1. 2H-MoS$_{2}$ (space group P63/mmc) with Ge replacing 2.08% of the S atoms (7.7×10²⁰ cm⁻³), bulk layered crystal, periodic array of neutral dopants, at the undoped r2SCAN+rVV10 lattice, no spin-orbit coupling: r2SCAN on r2SCAN+rVV10 geometries (remark: not checked against measurements) ΔE$_{CBM}$ (doped minus undoped, host cores aligned) 0.010 eV, spectral weight P$_{Km}$(k) of the conduction band edge state 95 %, Ge character at the bottom of the conduction band 0.2 %
2. zinc-blende SiC (3C, F-43m) with 3.12% Be substitution on the C sublattice (1.5×10²¹ dopants/cm³), periodic array of neutral dopants, at the undoped r2SCAN lattice, site symmetry -42m, no spin-orbit coupling: r2SCAN meta-GGA (remark: not checked against measurements; another form is close in energy, and other methods may prefer it) ΔE$_{CBM}$ (doped minus undoped, host cores aligned) 0.104 eV, spectral weight P$_{Km}$(k) of the conduction band edge state 96 %, Be character at the bottom of the conduction band 1.8 %, minority-minus-majority spin splitting of the conduction band minimum (CBM) 0.048 eV
3. Cu-substituted ZnSe (F-43m, Zn-site dopant fraction 6.25%, dopant concentration 1.4×10²¹ cm⁻³), periodic array of neutral dopants, at the undoped r2SCAN lattice, no spin-orbit coupling: TASK on r2SCAN geometries (remark: not checked against measurements; its carriers are neither clearly free nor bound) ΔE$_{CBM}$ (doped minus undoped, host cores aligned) 0.075 eV, spectral weight P$_{Km}$(k) of the conduction band edge state 99 %, Cu character at the bottom of the conduction band 1.8 %, minority-minus-majority spin splitting of the conduction band minimum (CBM) 0.004 eV